DFT results

Crystal, Symmetry, Case, Method, Result
rhombohedral ordered Sn0.1Ge0.9, R3m, "substitutional aluminum on the tin site, 1 in 4", DFT-PBEsol, density of states N(E) averaged over approximately E_F ± 0.4 eV 0.089 states/eV per atom
orthorhombic Mo2TiSi6, C222, "neutral boron at an interstitial site, 36-atom cell", DFT-PBEsol, density of states N(E) averaged over approximately E_F ± 0.4 eV 0.330 states/eV per atom
Pb3SiC2, -, "neutral Si vacancy in a sheet, 24-atom cell", DFT-PBE, density of states N(E) averaged over approximately E_F ± 0.4 eV 0.361 states/eV per atom
Nb3As, Pm-3n, "Ge substituting for As, 25% Ge", TPSS, density of states N(E) averaged over approximately E_F ± 0.4 eV 0.840 states/eV per atom
rhombohedral Ti2Hf2CN3, R-3m, -, DFT-PBEsol, density of states N(E) averaged over approximately E_F ± 0.4 eV 0.313 states/eV per atom
monoclinic Mo2W5Ta, Pm, -, DFT-r2SCAN, density of states N(E) averaged over approximately E_F ± 0.4 eV 0.417 states/eV per atom
hexagonal Cu2ThH2, P6/mmm, "neutral copper vacancy defect, 30-atom cell", DFT-r2SCAN, density of states N(E) averaged over approximately E_F ± 0.4 eV 0.416 states/eV per atom
trigonal Al2VTi3C2, P3m1, "substitutional manganese on the titanium site (site 3 of 3), 1 in 12", DFT-r2SCAN, density of states N(E) averaged over approximately E_F ± 0.4 eV 0.415 states/eV per atom; DOS spin polarization near E_F -0.97 %; net μ_spin per cell 3.225 Bohr magnetons; largest local magnetic moment (spin contribution) 2.902 Bohr magnetons
WSiC2, R3m, "Ga substituting for Si, 14.3% Ga", revPBE, density of states N(E) averaged over approximately E_F ± 0.4 eV 0.370 states/eV per atom
monoclinic Mo8V2Ge3Si3, C2, -, DFT (LDA), density of states N(E) averaged over approximately E_F ± 0.4 eV 0.644 states/eV per atom
tetragonal Ti2CN, I4_1/amd, "substitutional phosphorus on the nitrogen site, 1 in 8", DFT-r2SCAN, density of states N(E) averaged over approximately E_F ± 0.4 eV 0.298 states/eV per atom
δ-Al3Pd2, P-3m1, "neutral oxygen at an interstitial site, 30-atom cell", DFT-PBE, density of states N(E) averaged over approximately E_F ± 0.4 eV 0.234 states/eV per atom